Calculated properties

PBE gives GaAlN2 [Pmc21] a mean electron mass of 0.24 m_e.
LDA predicts that trigonal Sn2PtS5Se [P3m1, trigonal] (+1% uniaxial deformation along [0001]) has a mean electron mass of 0.36 m_e.
PBEsol predicts that Ge3Si3N8 [P-6] (+2% biaxial strain in the (0001) plane, other dimensions held) has a mean electron mass of 0.35 m_e.
GFN1-xTB (tight binding) predicts that monoclinic ordered AgBr0.5I0.5 [C2/m, monoclinic] (shear strain of +2.4% between the [010] and [100] directions) has a mean electron mass of 0.42 m_e.